DFT results

* zircon-type HfSiO4, point defect Va_Hf, charge -3, spin 1/2, about Cs symmetry, nucleus: Hf with 8 O at 2.08 to 2.30 Å, 4.23 Å from the atom with the most spin: r²SCAN on HSE06 geometries (remark: this charge is never the stable one) integrated spin magnetization in the atom's Voronoi volume 0.000 electrons
* Si(111) terminated with one H per outermost Si atom, etch step (*Si)GeBr3 + H(g) → *Si• + GeHBr3(g) (H• breaking the last Ge-Si back bond, from the Ge side), surface area of 1.15 nm² per cell: RPBE//r²SCAN+rVV10 (remark: r2SCAN+rVV10 missed its lab check on barriers; semilocal DFT tends to lower or remove radicals' barriers; the saddle covers only a later part of the step) transition state energy with respect to the separated reactants 0.05 eV
* TiN(111), with a full layer of F in the places of the next N, reaction Ru(tmm)(CO)3 → Ru(tmm)(CO)2* + CO (Ru(tmm)(CO)3 = tricarbonyl(trimethylenemethane)ruthenium), 0.93 nm² cell, gas at 10 Pa: transition-state theory on rev-vdW-DF2//r²SCAN+rVV10 (remark: this method missed its lab check on sticking probabilities; a higher saddle may lie on the way) log10 of the net rate per site in s⁻¹ at 150 °C, for this reaction in the absence of competing ones -18.6, log10 of the net rate per site in s⁻¹ at 250 °C, for this reaction in the absence of competing ones -14.8, log10 of the net rate per site in s⁻¹ at 350 °C, for this reaction in the absence of competing ones -12.3, log10 of the net rate per site in s⁻¹ at 450 °C, for this reaction in the absence of competing ones -10.4
* Ni(CH3CH(CH3)NCHCHNC(CH3)CH3) adsorbed on Ni/Si-terminated NiSi(111): rev-vdW-DF2 net charge of the adsorbed species by Bader analysis -1.92 e, ΔΦ (after minus before adsorption) at one adsorbate per 1.54 nm² -0.96 eV, highest-frequency harmonic mode of the adsorbate 3098 cm⁻¹
* HfGa2 (space group I41/amd), r2SCAN structure: r²SCAN with spin–orbit coupling + Boltzmann transport with a constant relaxation time (remark: the same calculation in r2SCAN missed its lab check on Hall coefficients for a constant mean free path; a component's sign depends on the scattering that is assumed) low-field Hall coefficient R_0 for H ∥ a at T = 295 K 1.03 ×10⁻¹⁰ m³/C, weak-field ordinary Hall constant at 295 K for a c-axis field (positive if hole-like) -2.46 ×10⁻¹⁰ m³/C, direction-averaged ordinary low-field Hall coefficient R_H at 295 K (negative for electrons) -0.129 ×10⁻¹⁰ m³/C
* gas-phase ion-pair dissociation e⁻ + GeCl3(OSiH3) → GeCl2(OSiH3)⁺ + Cl⁻ + e⁻: r²SCAN-D4//ωB97X-D3(BJ) (remark: not checked against measurements) thermochemical reaction threshold ΔE(0 K) 8.43 eV
* the reaction cyclo[CH(Si)CHCHCHCH]* → (Cp)* + Si* on Si-terminated TiSi(210) (axes b < c < a): RPBE//rev-vdW-DF2 (remark: the saddle has no imaginary mode on a rigid slab; the saddle is mainly another motion than the bond's breaking) transition-state energy relative to the adsorbed reactant 0.50 eV
* MgO, point defect Al_Mg, in the q = +1 charge state: GGA-PBEsol nearest-neighbor Al–O distance (6 O atoms) 1.98 Å, k_stretch(Al–O) for the 6 nearest O atoms 1.1 eV/Å²